First-principles data

bixbyite scandium oxide, F_O, total magnetic moment 0 μB for q = +1 and 1 μB for q = 0 by DD-r²SCAN (remark: from an extrapolated curve; such barriers missed their lab check, and real ones can be far lower) => classical barrier for electron capture at charge state +1 (configuration-coordinate diagram) 0.03 eV, Eb (Marcus), electron capture, q = +1 0.04 eV